{"formula": "RbIn2ClBr2", "sg": "I4/mmm, tetragonal", "xc": "PBEsol", "C13 [GPa]": 7.25, "C33 [GPa]": 41.56, "C44 [GPa]": 2.24, "ν (Hill average)": 0.352}
{"formula": "orthorhombic Cu3AsS4", "xc": "LDA", "density of states within about 0.4 eV of the Fermi energy [states/eV per atom]": 0.177}
{"formula": "Li2AuSi", "sg": "F-43m, cubic", "case": "on the lattice of Li2AuGe", "xc": "HSE06", "density of states within about 0.2 eV of the Fermi energy [states/eV per atom]": 0.232, "average Fermi velocity [10⁵ m/s]": 10.92}
{"formula": "Li2PtSb", "sg": "F-43m", "xc": "WC", "density of states within about 0.2 eV of the Fermi energy [states/eV per atom]": 0.306, "average Fermi velocity [10⁵ m/s]": 8.199}
{"formula": "InGaSTe", "sg": "P-3m1, trigonal", "xc": "HSE06+D3(BJ)", "formation energy [eV/atom]": -0.46}
{"formula": "ScTi", "sg": "P-6m2, hexagonal", "case": "3 + 3 superlattice", "xc": "HSE06", "computed energy band gap [eV]": 0.00}
{"formula": "PoGa2Se4", "sg": "I4/m, tetragonal", "xc": "r2SCAN+D3(BJ)", "frequency of the lowest Γ-point optical mode (negative values denote imaginary frequencies) [cm-1]": 81.06, "average high-frequency dielectric constant": 8.614, "polarization-averaged long-wavelength refractive index": 2.935, "birefringence n∥ − n⊥ relative to the optic axis": -0.406}
{"formula": "SnGeSeTe", "sg": "P21/m", "case": "+2% uniaxial strain along [010], other dimensions held", "xc": "LDA", "remark": "without LO-TO splitting", "highest phonon wavenumber at q = 0 (without LO–TO splitting) [cm-1]": 198}
{"formula": "CaPdGa2Sn", "sg": "I4mm, tetragonal", "xc": "PBEsol", "density of states within about 0.2 eV of the Fermi energy [states/eV per atom]": 0.362}
{"formula": "SrSb2HfO6", "sg": "R3, rhombohedral", "xc": "PBEsol", "bulk modulus B0 [GPa]": 27}
{"formula": "Ru2IrNi2Al5", "sg": "P4mm, tetragonal", "case": "-3% uniaxial strain along [100]", "xc": "HSE06", "computed energy band gap [eV]": 0.00}
{"formula": "Au2Cu2InSn", "sg": "I4mm, tetragonal", "xc": "MACE-MPA-0 (machine-learned potential)", "bulk modulus B0 [GPa]": 80}